Computed values

iron trigallide (No. 136), substitutional sulfur impurity at the gallium site (S_Ga) (3-fold site), 1 in 24 | r2SCAN+rVV10 (remark: doubtful: it includes the strain energy of another functional's geometry) | substitution energy 0.39 eV
(001)-oriented Co5Ni2 surface (No. 12), 16.2 Å film | HSE06 | density of states within about 0.2 eV of the Fermi energy 0.210 states/eV per atom | spin polarisation near the Fermi level -10.19 % | largest single-site spin moment (m_max) 2.313 μB
ZrTiSe4 (P2/m), Rh substituting for Ti, 25% Rh | r2SCAN+D3(BJ) | density of states within about 0.4 eV of the Fermi energy 0.252 states/eV per atom
SnGeTe2 (No. 6), substitutional aluminum impurity at the germanium site (Al_Ge) (site 2 of 2), 1 in 8 | HSE06 | calculated energy separation between the highest filled and lowest empty states 0.000 eV